| Crystal | Symmetry | Theory | Remark | Formation energy [eV per atom] | experimental value |
|---|---|---|---|---|---|
| ordered Ge$_{0.125}$Si$_{0.875}$C | P3m1 | DFT-PBE | doubtful: it includes the strain energy of another functional's geometry | -0.14 | - |
| MnFeCo$_2$Ni$_4$ | P$\bar{4}$m2 | DFT-PBE | - | -0.05 | - |
| Fe$_2$AuGa | P4/mmm | vdW-DF-cx | doubtful: it includes the strain energy of another functional's geometry | 0.08 | - |
| LiAgB$_2$Ge$_2$ | P$\bar{3}$m1 | DFT-PBE | - | 0.28 | - |
| In$_3$Sn$_2$ | Fmmm | LAK | doubtful: it includes the strain energy of another functional's geometry | 0.21 | - |
| NbC | F$\bar{4}$3m | DFT-PBEsol | - | 0.03 | NbC (cubic, Fm-3m): formation enthalpy -33.6 kcal/mol |
| Mg7Tb13Co4 | R3m | DFT-PBE | - | -0.13 | - |
| BaSnTi$_2$O$_6$ | I4mm | MACE-MPA-0+D3(BJ) (machine-learned potential) | doubtful: it relaxed to a cell whose proportions differ from the given one's by over 8% | -2.91 | - |
| Cr$_4$GaAlB$_4$ | Cmmm | MACE-MPA-0 (machine-learned potential) | - | -0.40 | - |
| In2GaSbAs2 | P3m1 | DFT-PBE | - | -0.19 | - |
| CoCuAl | Pm | SevenNet-l3i5 (machine-learned potential) | - | -0.20 | - |
| In$_2$GaSb$_2$As | Imm2 | DFT-r2SCAN | - | -0.26 | - |